DFT results

fifth transition state in the aqueous cleavage of the Si-N bond of Si(NH2)2(OH)-NHSiH3 (a cluster model of silicon nitride) by H3PO4, 4 further explicit waters, etchant at 1 mol/L, associative path; at this point: 2 H transfers
functional: ωB97M-V/SMD//B3LYP-D4
Wiberg bond index of the Si–N bond to the leaving group: 0.57
q$_{IAO}$(central Si): 1.75 e
charge of the departing N atom in the intrinsic atomic orbital basis: -1.09 e

first intermediate (INT1) in the aqueous reaction of NH$_{3}$ with Si(NH$_{2}$)$_{3}$-NH$_{2}$ (silicon nitride cluster model, Si-N scission), 3 further explicit waters, etchant at 1 mol/L, associative path; at this point: adduct
functional: ωB97M-V/SMD//B3LYP-D4
Wiberg bond index of the Si–N bond to the leaving group: 0.72
q$_{IAO}$(central Si): 1.68 e
charge of the departing N atom in the intrinsic atomic orbital basis: -1.00 e

the second intermediate in the aqueous cleavage of the Si-N bond of Si(NHSiH3)2(NH2)-NH2 (a cluster model of silicon nitride) by two HF, 3 further explicit waters, etchant at 1 mol/L, its parts already together, associative path; at this point: adduct
functional: ωB97M-V/SMD//B3LYP-D4
Wiberg bond index of the Si–N bond to the leaving group: 0.47
q$_{IAO}$(central Si): 1.78 e
charge of the departing N atom in the intrinsic atomic orbital basis: -0.79 e
Wiberg bond order of the new Si–F bond: 0.46

second transition structure in the reaction where the H$_{2}$F$_{3}$⁻ anion cleaves the Si–N bond of Si(NH$_{2}$)F$_{2}$–N(SiH$_{3}$)$_{2}$ (a molecular model of silicon nitride) in water, 3 further explicit waters, etchant at 1 mol/L, associative path; at this point: 2 H transfers
functional: ωB97M-V/SMD//B3LYP-D4
Wiberg bond index of the Si–N bond to the leaving group: 0.72
q$_{IAO}$(central Si): 1.92 e
charge of the departing N atom in the intrinsic atomic orbital basis: -1.33 e

second intermediate in the aqueous cleavage of the Si-N bond of Si(NH2)(OH)2-N(SiH3)2 (a cluster model of silicon nitride) by HF2⁻ with NH4⁺, 3 further explicit waters, etchant at 1 mol/L, its parts already together, associative path; at this point: adduct
functional: ωB97M-V/SMD//B3LYP-D4
Wiberg bond index of the Si–N bond to the leaving group: 0.57
q$_{IAO}$(central Si): 1.83 e
charge of the departing N atom in the intrinsic atomic orbital basis: -1.33 e

first transition state in the aqueous cleavage of the Si-N bond of SiF2-NH in the ring SiF2NH(SiH2NH) (a cluster model of silicon nitride) by OH⁻, 3 further explicit waters, etchant at 1 mol/L, associative path; at this point: Si-O forms and H transfer
functional: ωB97M-V/SMD//B3LYP-D4
Wiberg bond index of the Si–N bond to the leaving group: 0.80
q$_{IAO}$(central Si): 1.93 e
charge of the departing N atom in the intrinsic atomic orbital basis: -1.21 e
Si-O Wiberg bond order (forming bond): 0.05

the first intermediate in the aqueous cleavage of the Si-N bond of Si(NHSiH3)(NH2)2-NHSiH3 (a cluster model of silicon nitride) by HF with H3PO4, 3 further explicit waters, etchant at 1 mol/L, its parts already together, associative path; at this point: adduct
functional: ωB97M-V/SMD//B3LYP-D4
Wiberg bond index of the Si–N bond to the leaving group: 0.76
q$_{IAO}$(central Si): 1.78 e
charge of the departing N atom in the intrinsic atomic orbital basis: -1.16 e
Wiberg bond order of the new Si–F bond: 0.47

third transition state in the aqueous cleavage of the Si-N bond of Si(NH2)F2-N(SiH3)2 (a cluster model of silicon nitride) by HF with HCl, 3 further explicit waters, etchant at 1 mol/L, its parts already together, associative path; at this point: H transfer
functional: ωB97M-V/SMD//B3LYP-D4
Wiberg bond index of the Si–N bond to the leaving group: 0.57
q$_{IAO}$(central Si): 1.90 e
charge of the departing N atom in the intrinsic atomic orbital basis: -1.24 e

first intermediate (INT1) of the Si(OH)$_{3}$-N(CH$_{3}$)SiH$_{3}$ + OH⁻ reaction in water (Si–N bond cleavage, cluster model of SiCN), 3 further explicit waters, etchant at 1 mol/L, associative path; at this point: adduct
functional: ωB97M-V/SMD//B3LYP-D4
Wiberg bond index of the Si–N bond to the leaving group: 0.72
q$_{IAO}$(central Si): 1.81 e
charge of the departing N atom in the intrinsic atomic orbital basis: -1.01 e

IM3 in the aqueous-phase reaction of HF$_{2}$⁻ with the Si-N bond of SiF$_{3}$-N(SiH$_{3}$)$_{2}$ (Si₃N₄ cluster model), 4 further explicit waters, etchant at 1 mol/L, associative path; at this point: adduct
functional: ωB97M-V/SMD//B3LYP-D4
Wiberg bond index of the Si–N bond to the leaving group: 0.41
q$_{IAO}$(central Si): 1.98 e
charge of the departing N atom in the intrinsic atomic orbital basis: -1.10 e

second intermediate of the SiF$_{3}$–N(SiH$_{3}$)$_{2}$ cluster (modelling silicon nitride) during aqueous cleavage of its Si–N bond by F⁻, 2 further explicit waters, etchant at 1 mol/L, associative path; at this point: adduct
functional: ωB97M-V/SMD//B3LYP-D4
Wiberg bond index of the Si–N bond to the leaving group: 0.59
q$_{IAO}$(central Si): 1.94 e
charge of the departing N atom in the intrinsic atomic orbital basis: -1.34 e
Wiberg bond order of the new Si–O bond: 0.34

intermediate in the aqueous cleavage of the Si-N bond of Si(OH)3-NHSi(OH)3 (a cluster model of silicon nitride) by H3PO4 with H3O⁺, 3 further explicit waters, etchant at 1 mol/L, its parts already together, associative path; at this point: adduct
functional: ωB97M-V/SMD//B3LYP-D4
Wiberg bond index of the Si–N bond to the leaving group: 0.39
q$_{IAO}$(central Si): 1.86 e
charge of the departing N atom in the intrinsic atomic orbital basis: -0.97 e